Calculated properties

Task: estimate the r2SCAN molecular dynamics result for one impact of a neutral 25 eV Ne atom on bare α-quartz SiO₂(0001), closed by siloxane bridges (incident along the normal, aimed at a point 0.1 Å from the highest Si atom, on a line that passes 1.57 Å from O at the top and 1.51 Å from O 0.1 Å below the top, slab at 0 K) (remark: not checked against measurements; one trajectory, not a mean).
Answer: kinetic energy of the reflected Ne 5.88 eV, share of its energy that the reflected Ne keeps 23.5 %, exit angle of the reflected Ne (from the normal) 12 degrees and scattering angle of the reflected Ne (from its incident direction) 168 degrees